BaNbAsO5 (Pnma)
functional: r2SCAN meta-GGA
crystal density: 5.08 g cm⁻³
formation energy ΔE_cp relative to the most competing phases: 46 meV per atom
E_coh: 5.77 eV per atom

tetragonal Rh2USi2 (I4/mmm, No. 139)
functional: r2SCAN meta-GGA
magnetic moment per atom: 0.00 μ_B/atom

KHf2N3 (P-3m1)
functional: r²SCAN+rVV10
magnetic moment per atom: 0.00 μ_B/atom

triclinic copper dichromate (P-1, No. 2)
functional: r²SCAN+U
ΔH_f: -1.43 eV per atom

fourfold F beside Sr in HfO2 at Δμ(O) = −1 eV
functional: r²SCAN (Freysoldt)
remark: Fermi level 2 eV below the conduction edge
ΔE_form: 0.253 eV

monoclinic MgCa2S3 (P2/m, No. 10)
functional: r2SCAN meta-GGA
ΔH_f: -2.12 eV per atom

rhombohedral ThAc2O5 (R-3m, No. 166)
functional: r2SCAN meta-GGA
magnetic moment per atom: 0.00 μ_B/atom

PtBeSi (Pnma), (010) surface
functional: r2SCAN meta-GGA
WF: 4.94 eV

rhombohedral In3Te4 (R-3m, No. 166)
functional: r²SCAN+rVV10
magnetic moment per atom: 0.00 μ_B/atom

HF/trifluoroacetic acid at 240 °C and 5000 Pa
functional: B3LYP-D3(BJ) saddle energies with OrbMol vibrations in Eyring rates
remark: the pressure is the additive's, beside 1,000 Pa of HF
additive-assisted fraction of nitride ER: 0.97
log₁₀ of the nitride etch rate (ER) in nanometers per minute: -1.50
log₁₀ of the nitride selectivity S_nitride: 4.41

GeS2 (P42/nmc)
functional: HSE06 hybrid DFT
calculated lowest direct bandgap: 2.46 eV

Ra2BaTiO5 (P4mm)
functional: r2SCAN meta-GGA
ΔH_f: -3.05 eV per atom

tetragonal Mn2LaSi2 (I4/mmm, No. 139)
functional: r2SCAN meta-GGA
magnetic moment per atom: 0.00 μ_B/atom
experimental value: saturation moment per atom = 0.616 μB (ThCr2Si2 type, powder, 4.2 K, at 20 kOe, Faraday method)

tantalum-doped WS2 with a dopant concentration of 10^19.25 cm⁻³, annealed at 425 °C after growth at 800 °C, an anion share of 0.7 and a hydrogen partial pressure of 10^−3.5 bar
functional: HSE06 defect energies with mass action
remark: hydrogen from H2 or its compound with the anion, whichever gives it the lower chemical potential
decimal logarithm of the hole number density per cubic centimetre: 17.99
log₁₀ of the solubility C_sol in cm⁻³: 20.52
μ − μ_sat: -0.737 eV

Si–Si(NH) dimer functionalized with H3C– on the left and –CH3 on the right
functional: DFT (PBE)
E_strain + E_steric: 1.43 eV per dimer
ionisation energy I: 3.60 eV

tetragonal La4BaSb2 (P4/mmm, No. 123)
functional: DFT (PBE)
ΔH_f: -0.72 eV per atom

tetragonal yttrium dicarbide(110) slab
functional: DFT (PBE)
WF: 2.58 eV

trigonal W2CO2 (P3m1, No. 156)
functional: r2SCAN meta-GGA
average volume per atom: 11.4 Å³/atom

LuGa3 (Pm-3m)
functional: DFT (PBE)
crystal density: 8.52 g cm⁻³
formation energy ΔE_cp relative to the most competing phases: -50 meV per atom
E_coh: 3.48 eV per atom
N(E_F): 0.43 per eV per atom

hexagonal MoSi2N4 (P63/mmc, No. 194)
functional: r²SCAN+rVV10
crystal density: 4.85 g cm⁻³
E_coh: 6.14 eV per atom

monoclinic Cr3VB4(110) slab (Cm, No. 8)
functional: PET-MAD (on structures that it relaxed, not DFT)
MLIP activation barrier E_a for H2O dissociation from the gas phase at MLIP-optimized geometries: 0.05 eV
activation energy for H2O* dissociation (ML potential energies and geometries): 0.86 eV

rhombohedral PtZnLa2O6 (R-3, No. 148)
functional: r2SCAN meta-GGA
ΔH_f: -2.45 eV per atom

Pt2Mo-type Ni2Mo(011) slab, NM calculation
functional: r2SCAN meta-GGA
surface energy γ: 3.03 J m⁻²

CsCl-type potassium iodide
functional: r²SCAN+rVV10
hole self-trapping energy: 0.38 eV
hole polaron level above the VBM: 1.77 eV
energy barrier for small-polaron hopping of holes: 0.10 eV

C dopant in Al35Ga9B4N48
functional: HSE (32% exact exchange)
ΔE vs. unstrained binaries: 158 meV per cation

β-zirconium nitride bromide(0001) slab
functional: band alignment in G0W0 (on r²SCAN's bands)
ionisation potential of the most stable crystal face from one-shot GW: 7.14 eV
E_vac − E_CBM (G_0W_0): 4.54 eV

tetragonal Ti2Ge2SbSe(001) slab (P4/nmm, No. 129)
functional: r2SCAN meta-GGA
WF: 5.15 eV

4H-SiC crystal grown in hydrogen (10^−1 bar, 1950 °C, anion share 1) with Al incorporated at 10^19.55 cm⁻³
functional: HSE06 with charged-cell correction
remark: hydrogen from H2 or its compound with the anion, whichever gives it the lower chemical potential
acceptor binding energy: 0.213 eV

orthorhombic LaCa2Ba3Si3 (Pmmn, No. 59)
functional: DFT (PBE)
average volume per atom: 34.3 Å³/atom

tetragonal ZrMg4Pr (P4/nmm, No. 129)
functional: r2SCAN meta-GGA
average volume per atom: 24.2 Å³/atom

CH3|Ge1Si1|H at −0.48% strain with 20×10¹² electrons per cm²
functional: r2SCAN meta-GGA
gate voltage V_g: 3.62 V
SiO₂-equivalent thickness of the total gate capacitance: 1.65 nm

tetragonal Ga4MoVHf (I-4m2, No. 119)
functional: r2SCAN meta-GGA
remark: the magnetic order is undecided
maximum local magnetic moment: 0.84 Bohr magnetons
saturation magnetisation μ_0M_s: 0.00 T
absolute spin polarisation at the Fermi level: 0.0 %
ferromagnetic stabilization energy relative to the lowest competing magnetic order: -1 meV per magnetic atom